Computed values

At the DFT (PBEsol) level, In5TiSc4 in P4/mmm, tetragonal shows a density of electronic states g(E) within roughly 0.2 eV on either side of the Fermi level of 0.741 states/eV per atom, a spin polarization around the Fermi energy of 29.93 % and a largest atomic spin magnetic moment of 0.354 μ_B.
According to hybrid DFT (HSE06), C at the N position in AlSc3N2 in P6_3/mmc, hexagonal (site fraction 1/16) has an energy of substitution of 2.64 eV.